DFT results

step in which adsorbed CH2CHO and adsorbed O react to give adsorbed CH2CO and adsorbed OH on Mo(110) by harmonic transition-state theory on optB88-vdW//rev-vdW-DF2 (remark: the same calculation in rev-vdW-DF2 missed its lab check on barriers) -> log10 of the forward rate constant in site⁻¹ s⁻¹ at 200 °C and unit coverages -3.4, log10 of the forward rate constant in site⁻¹ s⁻¹ at 300 °C and unit coverages -0.5, log10 of the forward rate constant in site⁻¹ s⁻¹ at 400 °C and unit coverages 1.6, log10(k_rev/s⁻¹) at 300 °C, per site at unit coverages 6.5
reaction Ru(C6H6)(chd)* → Ru(cyclo[CH2CHCHCHCHCH])(C6H6)* + H* on Ru(0001) precovered with 7.5 H per nm², 1.59 nm² cell, chd: 1,3-cyclohexadiene by harmonic transition-state theory on RPBE//rev-vdW-DF2 (remark: may be too fast, as any rise to the separated fragments isn't counted; the reactant is unbound in this method, so this means little) -> decadic logarithm of the forward rate coefficient in s⁻¹ at 200 °C 5.1, decadic logarithm of the forward rate coefficient in s⁻¹ at 300 °C 6.5, decadic logarithm of the forward rate coefficient in s⁻¹ at 400 °C 7.4